{"compound": "monoclinic ZrO2", "space_group": "P2_1/c", "system": "H–N complex (H_i–N_O), charge +2, on the O site with 3 Zr at 2.05 to 2.16 Å, atom: Zr with 6 O at 2.10 to 2.23 Å and 1 N at 2.30 Å, 2.3 Å from the defect", "method": "r²SCAN", "Bader charge of Zr (ground state) [e]": 2.63, "change in the Bader charge of Zr (from the perfect crystal) [e]": -0.03}